| crystal | space group | case | functional | remark | result |
|---|---|---|---|---|---|
| Co | P63/mmc, no. 194 | freestanding 0.79-nm-thick (0001)-oriented thin film, 4 atomic planes, ordered array of 9.6 O adatoms per nm² on the upper surface | r2SCAN on rescaled PBEsol geometries | - | DOS(EF) normalised by the number of atoms in the conductor 0.611 states/(eV atom) |
| clean (100) surface of TiN | - | Cl atom (in Cl3Si; bonded to Si, and to Ti of the surface; one of 2 alike) of the adsorbed product of the step SiCl3* → SiCl2* + Cl* (earlier: Si2Cl6 dissociates at its bond to SiCl3; SiCl3 = trichlorosilyl), θ = 0.86 nm⁻² | r2SCAN on r2SCAN+rVV10 geometries | the program warned about the relaxation's electronic state; the product may have lower forms | ground-state QTAIM charge of Cl -0.74 e; Bader atomic charge q(Cl) in the core-hole final state, hole charge counted -0.07 e; core-hole-induced increase in the adsorbate's Bader electron count (overestimates CT) 0.53 |
| bare Al(111) surface | - | reaction Et* + H* → C2H6 (ligand's removal by adsorbed hydrogen; following C2H6 → Et* + H*), 1.10 nm² supercell | r2SCAN+rVV10 | - | ZPE correction to Ea -0.04 eV; ZPE(separated products) − ZPE(initial state) 0.13 eV |
| bare RuAl(110) | - | ordered monolayer of the phosphonic acid C6H2F5O3P (R-PO(OH)2 → RPO3H* + ½ H2, R = pentafluorophenyl), 3.99 molecules per nm², 2 per cell | BEEF-vdW on rev-vdW-DF2 geometries | this kind of calculation missed its lab check; r2SCAN+rVV10's magnetism here may be an artefact; such changes were mostly too negative | work function change upon coating -0.25 eV |
| Al2Au | Fm-3m, no. 225 | freestanding 0.64-nm-thick (110)-oriented thin film, 3-layer slab at 300 K, current in the [001] direction | DFT (r2SCAN) | not checked against measurements | width-normalized ballistic conductance at ΔEF = -0.2 eV 6.50 G₀/nm; width-normalized ballistic conductance at ΔEF = -0.1 eV 6.38 G₀/nm; width-normalized ballistic conductance at ΔEF = +0.1 eV 6.43 G₀/nm; width-normalized ballistic conductance at ΔEF = +0.2 eV 6.21 G₀/nm |
| an N vacancy with added F near the interface of HfO2 on GaN(0001) | - | 1.5 Å into the GaN from interface 1, the Ga face, (0001), of GaN against HfO2 | HISS | one site in one model; the defect moves or rebonds away from this site; includes a wider rearrangement of the stack; not checked against measurements | energy gain on capture of a free F atom (positive if bound) without change of the charge state +2 4.38 eV; energy gain on capture of a free F atom (positive if bound) without change of the charge state +1 2.83 eV; energy released on binding a free F atom when EF lies at the top of the GaN valence band 2.27 eV; E_bind(F) (isolated-atom reference, exothermic positive, EF at midgap of GaN) 4.19 eV |
| MgO | Fm-3m | Fe migration by the interstitial mechanism, path: the lowest for long-range travel, charge 0 | DFT-PBEsol | a rival form or path lies close; the supercell may bias an open shell's anisotropy; not checked against measurements | lowest principal component of the activation elastic dipole tensor, transition state minus the orientation average of the ground state (positive if the crystal expands) -2.8 eV; intermediate principal value of the saddle-point elastic dipole tensor relative to the orientation-averaged ground state (positive = expansive) -2.2 eV; ΔP_max, largest principal elastic dipole of the transition state after subtracting the orientation-averaged ground-state dipole (positive for dilatation of the crystal) 0.8 eV |
| Cl⁻ + NbCl4(NH3)⁺ ion-pair channel of gas-phase NbCl5(NH3) under electron impact | - | - | CCSD(T)//ωB97X-D3(BJ) | not checked against measurements | thermodynamic threshold (T = 0 K) 6.78 eV |
| a-InGaZnO4 (low density, 4.75 g/cc) | - | O atom (bonded to 1 In, 1 Ga and 2 Zn; 2.64 Å from the defect) at an O vacancy holding one H (charge -1; as H on metal; the missing O was bonded to 2 In, 1 Ga and 1 Zn; nearest metals In at 1.7 Å, Ga at 2.0 Å, In at 2.4 Å, Zn at 2.7 Å and Zn at 3.4 Å) | HSE06 on r2SCAN geometries | such values missed their lab check; a learned potential made the glass; it may ionize in a larger cell; metals trap two of the electrons, and in HSE06 such forms are almost never as stable as charge +1 | ¹⁷O QCC (C_Q) -2.89 MHz |
| one Pb atom on free-standing graphene with a divacancy whose 4 rim atoms are replaced by O | - | where it lands, in a periodic sheet of 70 atoms | r2SCAN+rVV10 | - | vacuum level on the atom's side minus Fermi level 3.88 eV |
| ZrSiO4 | I41/amd | vacancy of O, charge +1, spin 1/2, about Cs symmetry | DD-PBE0 on HSE06 geometries | this charge is never the stable one | spin population summed over all O atoms 0.34 electrons; spin population summed over all Si atoms 0.53 electrons; spin population summed over all Zr atoms 0.14 electrons |
| rhombohedral Bi2Se3 | R-3m | Ga on Bi's site, with the pure elements as reservoirs | r2SCAN+rVV10 with HSE06 band edges | not checked against measurements | midgap formation energy 0.03 eV; preferred defect charge q with the electron chemical potential at mid-gap 0.00 e |